Simulation summary

crystal; case; method; mean N–Ge distance over 3 neighbors of the defect N atom in a 64-site cell with one k-point [Å]; mean P–Ge distance over 3 neighbors of the defect P atom in a 64-site cell with one k-point [Å]
germanium (Ge); N_{Ge}–P_{Ge}, at the experimental lattice parameters, charge state 0, C_3v symmetry; RPBE; 1.954; 2.367